First-principles data

According to r2SCAN+rVV10, C9H4Cl3IO (space group P-1) has a bulk over shear modulus of 2.16, a longitudinal sound speed of 2.83 km/s, a transverse sound speed of 1.51 km/s, a mean sound speed of 1.69 km/s, a Debye temperature of 205 K and a minimum lattice thermal conductivity of 0.54 W/(m K).
According to r2SCAN meta-GGA, Ba2 Cu1 Ge4 Pt3 (space group P-4m2) has a field gradient Vzz (Ba) of 2.33 ×10²¹ V/m², a field gradient's asymmetry (Ba) of 0.43, a quadrupole coupling size (Ba) of 13.3 MHz, a highest NQR line (Ba) of 6.86 MHz, a field gradient Vzz (Cu) of 1.48 ×10²¹ V/m² and a field gradient's asymmetry (Cu) of 0.00.